YScCu (P31m), neutral Y vacancy, 27-atom cell | r2SCAN+D3(BJ) | average DOS within approximately ±0.4 eV of the Fermi level: 0.834 states/eV per atom
PtIr (P4/nmm), Cu_Ir center, site fraction 1/16 | DFT (PBEsol) | substitution energy: 0.11 eV
IrCu2Al4 (Cmmm), neutral Cu-on-Al antisite (12-fold site), 28-atom cell, from the pure elements | DFT (PBEsol) | formation energy: 0.82 eV
NbAs (I41md), Pt substituting for As, 1 in 18 | r2SCAN-L (remark: doubtful: it includes the strain energy of another functional's geometry) | substitution energy: 2.36 eV
RhNb7 (R-3m), neutral V_Nb center (site 1 of 3), supercell of 32 atoms | r2SCAN meta-GGA | average outward movement of the atoms coordinating the defect site: -0.056 Å | maximum change in position of a host atom: 0.136 Å
ordered CdS0.6Te0.4(11-20) (R3m), 6.4 Å thick film | HSE06 hybrid DFT | E_surf: 0.28 J m⁻²
PtIrGe2(010) (P2_1/m), 7.4 Å thick film | HISS (remark: doubtful: it includes the strain energy of another functional's geometry) | E_surf: 1.86 J m⁻²
CuPd2Sc (I4/mmm) | DFT (PBEsol) | heat of formation: -0.69 eV/atom
WNb(111) (Fd-3m), 14.8 Å thick film | HSE06 hybrid DFT | average DOS within approximately ±0.2 eV of the Fermi level: 0.671 states/eV per atom
Ni4ZrP2 (P4_2/mnm), Hf_Zr center, site fraction 1/4 | DFT-LDA (remark: doubtful: the average over energy may be far from the value at the Fermi level itself, and can even change the other way) | average DOS within approximately ±0.4 eV of the Fermi level: 0.698 states/eV per atom
Cu2GeSe3 (Cmc21) | r2SCAN+SOC | computed E_gap: 0.17 eV [measured: Cu2GeSe3 (Imm2): band gap 0.8 eV]
ZrHfS2Se2 (P2_1/m), two-dimensional (2D) nanosheet, 1-layer | rVV10 | cleaving energy: 0.36 J m⁻²